r2SCAN+D3(BJ) predicts that Zr2PbGeS6Se2 (Cm) has a ΔEf of -1.0 eV/atom.
AM05 gives copper germanium selenide (P31m) a density of states within about 0.4 eV of the Fermi energy of 0.467 states/eV per atom.
DFT (r2SCAN) predicts that Hf₃ZrN₂ (Amm2) (constrained to the ZrTi₃N₂ lattice) (remark: without LO-TO splitting) has a highest optical phonon frequency at Γ of 773 1/cm.
DFT (r2SCAN) predicts that W₂SnSe₃S₂Te (Cm) (remark: doubtful: it includes the strain energy of another functional's geometry) has a ΔEf of -0.4 eV/atom.
DFT (LDA) predicts that B₃N₂Sb (P-4m2) has a volume per atom of 9 Å³ per atom.
DFT (r2SCAN) predicts that hexagonal Mn₃Ge (P6₃/mmc) (under biaxial strain of -2.4% in the (11-20) plane) has a net magnetization of 2.5 μ_B/atom. Experimentally, unstrained Mn3Ge (D0_22, I4/mmm) has a saturation moment per atom of 0.23 μB (298 K, composition Mn3.4Ge).
DFT (r2SCAN) predicts that Zr₆NiGa₂ (P-62m) (under an applied pressure of 6 GPa) has a ΔV/V0 of -4.728 %.
MS2 gives KGaPH (P3m1) a volume per atom of 20 Å³ per atom.